Calculated properties

r2SCAN molecular dynamics gives one impact of a neutral 25 eV F atom on clean Ru(0001) (impact along the surface normal, target point offset 0.1 Å from the highest Ru, initial lateral distances 0.10 Å to top Ru and 1.48 Å to subsurface Ru (2.0 Å deep), substrate temperature 0 K, depths referenced to the highest host atom, positive inward) (remark: one trajectory, not a mean) a depth of the projectile (at 25.4 fs) of -2.44 Å.